Simulation summary

With r2SCAN, we obtain for a Te-for-Se substitution (TeSe) (site 1 of 2) in Sb1 Sc3 Se2 in C2/c, #15 (sublattice concentration 1/12) a ΔE_sub of 1.03 eV. Calculations on the (10-10) surface plane of Ag1 In3 Pt2 Y3 in P-62m, #189 (13.3 Å thick) with r2SCAN yield a work function of 3.48 eV. Calculations on a sheet of Ga6Te2Se3S in Cm (1 layer) with r²SCAN+D3(BJ) (remark: doubtful) yield an electron affinity of 3.59 eV. Calculations on a Zn-for-Mo substitution (ZnMo) (site 1 of 2) in Mo1 N1 in P6_3/mmc, #194 (sublattice concentration 1/16) with PBEsol yield a DOS within ~0.4 eV of EF of 0.368 states/eV per atom. Calculations on the (100) surface plane of Au3 Cu4 Rh1 in C2/m, #12 (4.0 Å thick) with PBEsol yield a DOS within ~0.2 eV of EF of 0.682 states/eV per atom. Calculations on Au2 C1 Ti2 in R-3m, #166 with PET-OMAD-S (machine-learned potential) yield a heat of formation of -0.63 eV per atom. With r2SCAN, we obtain for In1 Ir4 Sc5 in P4/mmm, #123 a length of lattice vector a of 3.135 Å, a cell parameter along the c axis of 18.34 Å, a crystal density of 10.21 g cm⁻³, an average nearest-neighbor distance of 2.806 Å and a smallest interatomic separation of 2.758 Å. With WC, we obtain for a slab model of the (110) surface of Nb1 Pd2 Zr3 (around 10 Å thick, {110} surface in the parent cubic setting, substitutional Pt on the outermost Pd sites) a DOS within ~0.2 eV of EF of 1.240 states/eV per atom. Calculations on the (110) surface plane of Cu1 Mo1 Pt2 in P4/mmm, #123 (3.9 Å thick) with r²SCAN+SOC yield a work function of 5.12 eV. Calculations on a neutral Y-on-Sc antisite (site 1 of 3) in YSc3Cu4 in P4/mmm (32-atom cell) with HSE06 yield a DOS within ~0.4 eV of EF of 0.536 states/eV per atom. Calculations on neutral O in an interstitial position (O_i) in Ga2 Hf1 Pd4 Sc1 in P-6m2, #187 (32-atom supercell, referenced to the pure elements) with PBEsol yield a formation enthalpy of -2.62 eV. Calculations on the (100) surface plane of Au4 Ga1 Sb2 Sn1 in I4/mmm, #139 (8.4 Å thick) with HISS yield a work function of 4.54 eV. Calculations on C3 Ge1 Si5 Sn1 in Cm, #8 with PET-MAD-S 1.6 (machine-learned potential) yield a shear sound speed (polycrystalline) of 4.504 km/s and an elastic Debye temperature θD of 602.7 K. Calculations on VCl3 in P-31m with r²SCAN+D3(BJ) yield a length of lattice vector a of 5.998 Å and a cell parameter along the c axis of 5.795 Å. Calculations on a neutral Sb-on-Zr antisite (SbZr) (8-fold site) in Sb3 Zr5 in P6_3/mcm, #193 (supercell size: 48 atoms) with AM05 yield a DOS within ~0.4 eV of EF of 0.835 states/eV per atom. Calculations on Ta substituting for Ti (next to 8 Ir and 4 Ti) in Ti5MnIr6 in P2/m (1 in 10) with LDA (remark: not the ground state) yield a DOS within ~0.4 eV of EF of 0.830 states/eV per atom, a spin polarization P close to the Fermi level of -10.72 %, a net magnetic moment of the simulation cell (spin only) of 7.072 Bohr magnetons and a maximum spin magnetic moment on a single atom of 3.215 Bohr magnetons. Calculations on Ca6 S3 Se1 Te2 in C2, #5 with PBEsol+D3(BJ) (remark: doubtful: it includes the strain energy of another functional's geometry) yield a ΔE_mix vs. C2/m Ca6SeTe5 and C2/m Ca6SeS5 of 45.52 meV/atom. With PBEsol, we obtain for Hf4Zr2AlAs2 in Amm2 a computed energy gap of 0.00 eV. Calculations on the (110) surface plane of Al1 Pt1 Ru1 Ti1 in P4mm, #99 (6.6 Å thick) with r²SCAN+D3(BJ) yield a work function of 4.76 eV. Calculations on a neutral Sn vacancy (8-fold site) in SrAu3Sn2 in P-1 (24-atom cell, from the pure elements) with HSE06 (remark: doubtful: it includes the strain energy of another functional's geometry) yield a formation enthalpy of 1.27 eV. With HSE06, we obtain for a B-for-C substitution (BC) in Au1 C2 Hf4 Zn1 in P-6m2, #187 (sublattice concentration 1/8) a ΔE_sub of 1.20 eV. Calculations on the (110) surface of Ti3InAl2 in P4/mmm (6.1 Å film) with r2SCAN yield an average nearest-neighbor distance of 2.820 Å, a slab thickness between the outermost nuclei of 4.531 Å and a smallest interatomic separation of 2.774 Å. Calculations on B substituting for C in C in P6/mmm (1 in 36) with r²SCAN+rVV10 yield a ΔE_sub of 1.18 eV. Calculations on the (11-20) surface of InAl3PAs3 in P3m1 (6.1 Å film) with HSE06 yield an average nearest-neighbor distance of 2.427 Å, a slab thickness between the outermost nuclei of 4.810 Å and a smallest interatomic separation of 2.316 Å.